crystal	symmetry	system	method	remark	result	measured
tetragonal Zn<sub>2</sub>OS(110) surface	I-42d, No. 122	5.2 Å thick film	DFT-HSE06	-	average nearest-neighbor distance ⟨d<sub>NN</sub>⟩ 1.996 Å; slab thickness between the outermost nuclei 4.371 Å; shortest interatomic distance 1.869 Å	-
orthorhombic tellurium dioxide (TeO<sub>2</sub>)	Ima2, No. 46	-	DFT-PBEsol	-	calculated largest E<sub>g</sub> near the Fermi energy 2.582 eV; calculated energy gap between occupied and unoccupied states 2.582 eV	TeO2 (P41212): optical gap = 3.5 eV
rhombohedral ZnHf<sub>2</sub>C	R-3m, No. 166	V<sub>Zn</sub><sup>0</sup>, supercell size: 28 atoms	DFT-r2SCAN	-	mean outward NN displacement Δr around the defect 0.005 Å; greatest distance moved by any host atom 0.033 Å	-
orthorhombic Hg<sub>2</sub>Cd<sub>3</sub>S<sub>4</sub>Te	Imm2, No. 44	-	r2SCAN+D3(BJ)	-	conduction-band effective mass 0.06 m0	-
hexagonal Al<sub>2</sub>GaAs<sub>3</sub>	P6<sub>3</sub>mc, No. 186	P<sub>As</sub> (next to 4 Al), 1 in every 24 substituted	HISS	-	calculated largest E<sub>g</sub> near the Fermi energy 2.145 eV; calculated energy gap between occupied and unoccupied states 2.145 eV	-
rhombohedral Ga<sub>2</sub>In<sub>3</sub>P<sub>4</sub>Sb(11-20) surface	R3m, No. 160	6.2 Å thick film	vdW-DF3-opt2	doubtful: it includes the strain energy of another functional's geometry	surface energy 0.64 J/m²	-
rhombohedral SiBiSe<sub>3</sub>	R-3, No. 148	In<sub>Si</sub>, 1 in every 6 substituted	r2SCAN+rVV10	-	calculated largest E<sub>g</sub> near the Fermi energy 0.668 eV; calculated energy gap between occupied and unoccupied states 0.000 eV	-
triclinic Ga<sub>4</sub>In<sub>4</sub>As<sub>3</sub>Sb<sub>5</sub>	P1, No. 1	Se<sub>As</sub> (site 2 of 2), 1 in every 6 substituted	DFT (LDA)	doubtful	ΔE<sub>sub</sub> -0.29 eV	-